[r2SCAN+rVV10] non-crystalline silicon germanium calcium oxide (Si0.57Ge0.29Ca0.14O1.86) (remark: a learned potential made the glass; this method failed its lab check; its conductivities tend to be low): Allen–Feldman thermal conductivity κ_AF at 300 K = 0.727 W m-1 K-1, thermal diffusivity a (T = 300 K) = 0.390 mm²/s
[r2SCAN+rVV10] non-crystalline hafnium aluminum silicon titanium oxide (Hf0.55Al0.25Si0.13Ti0.07O1.875) (remark: a learned potential made the glass; this method failed its lab check; its conductivities tend to be low): Allen–Feldman thermal conductivity κ_AF at T = 600 K = 0.982 W m-1 K-1